First-principles data

SrPdZn3 [I4mm]
functional: PBEsol
lowest zone-center optical phonon frequency (negative if imaginary): 67.14 cm⁻¹

tetragonal Pb₄CdS₃Se₂ [I4mm], (110) in-plane biaxial strain of +2.25%
functional: HSE06
lowest zone-center optical phonon frequency (negative if imaginary): -72.67 cm⁻¹